[DFT (PBEsol)] bare ruthenium (0001) substrate, band of the skeletal bend at C bonded to O and Ru (mixed with the skeletal bend at Ru bonded to C and 9 Ru; 2 modes per cell) at the reacting site after the step CoCp(CO)2 → Co(C5H5)(CO)* + CO*, 1.0 nm² cell (remark: not checked against measurements; the product may have lower forms): IR intensity per cell from the dynamic dipole normal to the surface = 0.0 km/mol
[DFT (PBEsol)] hydroxylated α-Al2O3(0001), with 15.3 bridging OH per nm², band of the bend of OH bonded to Hf (one mode per cell) at the reacting site after the step O-H* + O-Hf(OH)3* → (O)2Hf(OH)2* + H2O (earlier: HfCl4 binds at O-H and loses Cl as HCl, then H2O replaces the grafted group's Cl with OH, releasing HCl (three times)), 1.4 nm² cell (remark: not checked against measurements; the product may have lower forms; rough, from few k-points): in-plane infrared intensity Ix + Iy per cell = 260 km/mol
[rev-vdW-DF2] (0001) surface of β-Si3N4 bearing 6.0 NH2 and 6.0 NH per square nanometer, band of the Si-N stretch of NH2 bonded to Si (3 modes per cell) at the reacting site before the step N-H* + Si(nPr)Cl3 → N-Si(nPr)Cl2* + HCl, 1.5 nm² cell (remark: not checked against measurements): IR intensity per cell from the dynamic dipole normal to the surface = 57 km/mol
[rev-vdW-DF2] otherwise H-saturated Si(110) surface, band of the bend of GeH bonded to Ge and two Si (2 modes per cell) at the reacting site before the step Br* + H* → HBr(g) (at two bonded surface atoms (Ge-Br and Ge-H)), 1.3 nm² cell (remark: not checked against measurements): IR intensity per cell from the dynamic dipole normal to the surface = 1.1 km/mol